DFT results

Formula; Symmetry; Case; Theory; Remark; Tension-positive in-plane direct stress along [001] at the highest stress reached [GPa]; Normal stress σ acting in the plane at 90° to [001], at the highest point of the stress-strain curve (σ > 0 in tension) [GPa]; Smallest titanium–titanium separation at maximum stress between atoms that were neighbours at zero strain [Å]; max. Ti-Ti interatomic distance at max. stress (zero-strain neighbor list) [Å]; Smallest aluminum–aluminum separation at maximum stress between atoms that were neighbours at zero strain [Å]; max. Al-Al interatomic distance at max. stress (zero-strain neighbor list) [Å]
AlTi; P4/mmm; L10 structure, in biaxial tension in (110), equal strains in the plane, free along its normal; r2SCAN meta-GGA; past the first instability in r2SCAN; 23.4; 22.4; 2.58; 3.43; 2.58; 3.43